Computed values

Compound; Method; Remark; Schottky barrier to the conduction band [eV]; Schottky barrier to the valence band [eV]
film of LaZn5(11-21) (P6/mmm) on boron arsenate (100) (I-4); r2SCAN+rVV10 with HSE06 band edges; this method failed a lab check: a barrier's change between two metals on one substrate; 0.62; 6.12
ZrIr3/cadmium selenide (0001) stack; r2SCAN with HSE06 band edges; this method failed its lab check; -0.40; 1.82